Task: estimate the harmonic transition-state theory on rev-vdW-DF2 result for the reaction Ti(N(CH3)2)(Cp)* → Ti(N(CH3)2)* + (Cp)* on Si-terminated C54-TiSi2(111) (remark: this method missed its lab check on barriers; no saddle, and the path may rise further).
Answer: base-10 logarithm of the forward reaction rate constant in s⁻¹ at 200 °C -4.8, base-10 logarithm of the forward reaction rate constant in s⁻¹ at 300 °C -1.6 and base-10 logarithm of the forward reaction rate constant in s⁻¹ at 400 °C 0.6

Task: estimate the harmonic transition-state theory on rev-vdW-DF2 result for the surface step CH₃NC(CH₃)NC* + O* → CH₂NC(CH₃)NC* + OH* on the (101̄5) face of ruthenium (remark: this method missed its lab check on barriers).
Answer: log10 of the site-normalized forward rate constant in s⁻¹ at unit coverages, 200 °C -1.7, log10 of the site-normalized forward rate constant in s⁻¹ at unit coverages, 300 °C 0.8, log10 of the site-normalized forward rate constant in s⁻¹ at unit coverages, 400 °C 2.6 and common logarithm of the rate constant of the back reaction in s⁻¹ per site, at 300 °C and unit coverages 0.5

Task: estimate the harmonic transition-state theory on optB88-vdW//rev-vdW-DF2 result for the reaction Ir(Me-amd)* + O* → Ir(CH3NC(CH3)NCH2)* + OH* on Ir(111) (Me-amd: N,N'-dimethylacetamidinate) (remark: the same calculation in rev-vdW-DF2 missed its lab check on barriers).
Answer: log10 of the site-normalized forward rate constant in s⁻¹ at unit coverages, 200 °C -0.2, log10 of the site-normalized forward rate constant in s⁻¹ at unit coverages, 300 °C 2.0, log10 of the site-normalized forward rate constant in s⁻¹ at unit coverages, 400 °C 3.6 and common logarithm of the rate constant of the back reaction in s⁻¹ per site, at 300 °C and unit coverages 4.4

Q: What does harmonic transition-state theory on r²SCAN+rVV10//rev-vdW-DF2 give for the loss of one Cl atom from adsorbed RhCl(CO) to the Rh(211) surface, leaving Rh(CO)* and Cl* (remark: the same calculation in rev-vdW-DF2 missed its lab check on barriers; the slab's lower magnetic state isn't used)?
A: The base-10 logarithm of the forward reaction rate constant in s⁻¹ at 200 °C is 10.4, the base-10 logarithm of the forward reaction rate constant in s⁻¹ at 300 °C is 10.9, the base-10 logarithm of the forward reaction rate constant in s⁻¹ at 400 °C is 11.2 and the common logarithm of the rate constant of the back reaction in s⁻¹ per site, at 300 °C and unit coverages is 9.7.

Task: estimate the harmonic transition-state theory on optB88-vdW//rev-vdW-DF2 result for the reaction Mo(C2H5)F4* → MoF4* + C2H5* on Mo(110) (remark: the same calculation in rev-vdW-DF2 missed its lab check on barriers; DFT didn't follow the whole path).
Answer: base-10 logarithm of the forward reaction rate constant in s⁻¹ at 200 °C 11.3, base-10 logarithm of the forward reaction rate constant in s⁻¹ at 300 °C 11.7, base-10 logarithm of the forward reaction rate constant in s⁻¹ at 400 °C 11.9 and common logarithm of the rate constant of the back reaction in s⁻¹ per site, at 300 °C and unit coverages 5.3

Task: estimate the harmonic transition-state theory on RPBE//rev-vdW-DF2 result for *SiClF₂ → *SiClF + *F on TaSi₂(101̄2) (Si-terminated).
Answer: base-10 logarithm of the forward reaction rate constant in s⁻¹ at 200 °C 10.0, base-10 logarithm of the forward reaction rate constant in s⁻¹ at 300 °C 10.4 and base-10 logarithm of the forward reaction rate constant in s⁻¹ at 400 °C 10.7

Q: What does harmonic transition-state theory on r²SCAN+rVV10//rev-vdW-DF2 give for *CH₃C(CH₂)(CH₃)N → *CH₃C(CH₂)CH₃ + *N on t-MoSi₂(112) (tetragonal phase, Si-terminated) (remark: the same calculation in rev-vdW-DF2 missed its lab check on barriers; the surface itself rearranges)?
A: The base-10 logarithm of the forward reaction rate constant in s⁻¹ at 200 °C is 5.2, the base-10 logarithm of the forward reaction rate constant in s⁻¹ at 300 °C is 6.8, the base-10 logarithm of the forward reaction rate constant in s⁻¹ at 400 °C is 7.9 and the common logarithm of the rate constant of the back reaction in s⁻¹ per site, at 300 °C and unit coverages is 7.4.

Task: estimate the harmonic transition-state theory on RPBE//rev-vdW-DF2 result for the bond-breaking step that turns adsorbed PH₂ into adsorbed PH plus hydrogen adatom on Al/Ni-terminated NiAl(110).
Answer: base-10 logarithm of the forward reaction rate constant in s⁻¹ at 200 °C 10.5, base-10 logarithm of the forward reaction rate constant in s⁻¹ at 300 °C 11.0, base-10 logarithm of the forward reaction rate constant in s⁻¹ at 400 °C 11.3 and common logarithm of the rate constant of the back reaction in s⁻¹ per site, at 300 °C and unit coverages 7.0